At the r2SCAN+rVV10 level, the reaction [C5H7O2]* + Hf(MeCp)2Me2 → Me* + [C5H7O2]Hf(MeCp)2Me* (Hf(MeCp)2Me2 = dimethylbis(methylcyclopentadienyl)hafnium) at a full inhibitor layer of acetylacetone (enol) (bound by Hacac + OH* → C5H7O2* + H2O; 3.3 per nm²), less one molecule per cell, on amorphous HfO<sub>2</sub> film surface with an areal OH density of 6.7/nm² (A = 1.19 nm² per cell) (remark: an unconfirmed saddle; one patch of a glass that a learned potential made) shows a Bader charge of the reacting O atom at the transition state of -1.30 e and a Bader charge of the reacting C atom at the transition state of -0.56 e.
At the r2SCAN+rVV10 level, the reaction O-[C3H9Si]* + Al(iBu)3 → O-Al(iBu)2* + [C3H9Si]iBu (Al(iBu)3 = triisobutylaluminium) at a full inhibitor layer of (dimethylamino)trimethylsilane (bound by SiMe3(NMe2) + H* → SiC3H9* + C2H7N; 2.8 per nm²), less one molecule per cell, on amorphous SiO<sub>2</sub> film surface with an areal OH density of 4.1/nm² (A = 1.45 nm² per cell) (remark: one patch of a glass that a learned potential made; the slab has a lower form) shows a Bader charge of the reacting O atom at the transition state of -1.64 e, a Bader charge of the reacting Si atom at the transition state of 2.80 e, a Bader charge of the reacting Al atom at the transition state of 2.41 e and a Bader charge of the reacting C atom at the transition state of -0.60 e.
According to r2SCAN+rVV10, the reaction C6H15Si* + H2 → C6H16Si + H* at a full inhibitor layer of butyl(dimethylamino)dimethylsilane (bound by SiMe2(nBu)(NMe2) + H* → SiC6H15* + C2H7N; 2.7 per nm²) on amorphous Al<sub>2</sub>O<sub>3</sub> film surface with an areal OH density of 7.2/nm² (A = 1.11 nm² per cell) (remark: one patch of a glass that a learned potential made; the slab has a lower form) has a Bader charge of the reacting O atom at the transition state of -1.54 e and a Bader charge of the reacting Si atom at the transition state of 2.97 e.